Calculated properties

At the DFT (PBEsol) level, L10 TiGa (+2.4% (001) biaxial strain) shows a perpendicular strain ε_⊥ along the (001) normal of -2.325 %.

According to DFT (PBEsol), FeScO3 (iron scandium oxide) (space group R32) has a B_0 of 188 GPa.